First-principles data

## hydroxylated (-111) face of monoclinic-phase ZrO2 bearing 4.5 bridging OH groups per square nanometer, surface Zr atom (bonded to 6 O, and to O of the adsorbate; 1.6 Å below the adsorbate-free surface's top heavy atom) beside intact adsorbed Mo(CO)6, adsorbed at an areal density of 0.75/nm²
r2SCAN on r2SCAN+rVV10 geometries results
Q_Bader of Zr (ground state): 2.63 e
Bader charge on Zr in the core-hole state, including the charge of the hole: 2.69 e